Within HSE, Mo on Mg's site in MgZnO2 (Pmc21) (an ordered alloy) is found to have a distance from the Mo atom to its nearest neighbour, O (charge +1) of 1.90 Å, a displacement of the Mo atom from the lattice site (charge +1) of 0.30 Å, a distance from the Mo atom to its nearest neighbour, O (charge 0) of 1.97 Å and a displacement of the Mo atom from the lattice site (charge 0) of 0.40 Å.
Within DD-RSH-CAM, Mo_i in rhombohedral BaTiO3 is found to have a distance from the Mo atom to its nearest neighbour, O (charge +2) of 2.03 Å, a distance from the Mo atom to its nearest neighbour, O (charge +1) of 2.04 Å, a distance from the Mo atom to its nearest neighbour, O (charge 0) of 2.04 Å and a distance from the Mo atom to its nearest neighbour, O (charge -1) of 2.05 Å.